At the HSE level, Y2Be3N4 (space group Fmmm, No. 69) shows a calculated electronic band gap of 1.74 eV. According to r²SCAN, Mg9W12(OH)2S24I4Cl12 (space group P3, No. 143) has a total magnetic moment per atom of 0.00 μ_B/atom.